Computed values

Crystal; Space group; System; Theory; Remark; Result
RbK2I3; P-3m1; neutral I vacancy (next to 3 K and 3 Rb), 24-atom cell, from the pure elements; PET-OMat-S (machine-learned potential); -; ΔEf 3.44 eV
LiTi₃O₆; R3, No. 146; neutral antisite Ti on the Li sublattice, 40-atom cell; r²SCAN+rVV10; -; "electronic density of states near the Fermi level (within about 0.4 eV) 0.407 states/eV per atom; spin polarisation near the Fermi level 9.07 %; total magnetic moment per cell 1.22 μ_B; maximum atom-resolved spin moment 0.368 μ_B"
In₆PAs₅; R3, No. 146; substitutional Sn impurity at the As site (site 2 of 3), 1 in 20; PBEsol; doubtful; energy of substitution 1.36 eV
Hf2Au3; I4/mmm; (110) surface, 9.8 Å film; GAM; -; work function φ 4.31 eV
(100) Fe₅Ir surface; Cmmm, No. 65; 8.1 Å film; r2SCAN; doubtful: it includes the strain energy of another functional's geometry; surface energy σ 2.52 J/m²
CuIrS2; P21/m; -; PBEsol; -; ΘD (elastic) 264.3 K
Mg₄NbPd₅; P4/mmm, No. 123; -; PET-MAD-S 1.6 (machine-learned potential); -; enthalpy of formation -0.63 eV/atom
Ga8TeSe3S4; Pm; neutral Te-on-Se antisite (site 2 of 3), 32-atom cell, from the pure elements; optPBE-vdW; doubtful: it includes the strain energy of another functional's geometry; ΔEf 0.79 eV
HfZr₂Ti₂N₅; Immm, No. 71; neutral Zr vacancy defect, 50-atom cell, from the pure elements; r2SCAN; -; ΔEf 2.63 eV
(112̄0) K₄MgCdSn₂ surface; P6̄m2, No. 187; 7.8 Å film; r2SCAN; -; "mean distance to the closest neighbouring atom 3.171 Å; vertical distance between the film's topmost and bottommost nuclei 6.700 Å; min. internuclear distance 2.771 Å"
Sn2Ge3; C2/m; Si substituting for Ge (site 2 of 3), 1 in 18; PBEsol; -; energy of substitution 0.19 eV
Ca2MgCu4Si3; P-4m2; -; LDA; -; electronic density of states near the Fermi level (within about 0.4 eV) 0.394 states/eV per atom
WNiP; P-62m; -; BEEF-vdW; -; electronic density of states near the Fermi level (within about 0.4 eV) 0.613 states/eV per atom
(001) CaRhSn₂ surface; Cmcm, No. 63; 3.7 Å film; SCAN+rVV10; -; work function φ 4.37 eV
Sn₂Si₄C₃Ge₃; Pm, No. 6; neutral Si vacancy defect (site 3 of 4), 24-atom cell, from the pure elements; vdW-DF2; doubtful: it includes the strain energy of another functional's geometry; ΔEf -1.21 eV
SrNiSiN; P4/nmm; -; r2SCAN; -; electronic density of states near the Fermi level (within about 0.4 eV) 0.344 states/eV per atom